SnAl$_{2}$InS$_{6}$ (C2/c)
functional: DFT-r2SCAN
quadrupole coupling size (Al): 1.91 MHz
highest NQR line (Al): 0.513 MHz
field gradient Vzz (Sn): -2.87 ×10²¹ V/m²
field gradient's asymmetry (Sn): 0.42

Au$_{3}$PdLa$_{2}$Ge$_{4}$ (P4mm)
functional: DFT-r2SCAN
interband ε2 (3 eV): 12
interband ε2 (5 eV): 7.2